According to ωB97X-D3(BJ), the product-complex minimum on the gas-phase potential energy surface for the protolysis RhCl(CO)2 + HBr → RhBr(CO)2 + HCl (singlet state) has a d(Rh–Cl) for the bond broken by the reaction of 2.45 Å, a rhodium-chlorine bond order from Mayer analysis for the bond that the reaction breaks of 0.41, a d(H–Br) for the bond broken by the reaction of 2.25 Å, a hydrogen-bromine bond order from Mayer analysis for the bond that the reaction breaks of 0.12, a separation of the rhodium and bromine atoms between which the reaction forms a bond of 2.46 Å and a Mayer bond order of the new Rh–Br bond made by the reaction of 0.66.
At the ωB97X-D3(BJ) level, an intermediate of the gas-phase ligand exchange RhCl(CO)2 + SiF4 → RhF(CO)2 + SiClF3 (singlet, with both the old and the new bonds) shows a d(Rh–Cl) for the bond broken by the reaction of 2.34 Å, a rhodium-chlorine bond order from Mayer analysis for the bond that the reaction breaks of 0.52, a d(Si–F) for the bond broken by the reaction of 1.77 Å, a silicon-fluorine bond order from Mayer analysis for the bond that the reaction breaks of 0.72, a separation of the rhodium and fluorine atoms between which the reaction forms a bond of 2.07 Å and a Mayer bond order of the new Rh–F bond made by the reaction of 0.24.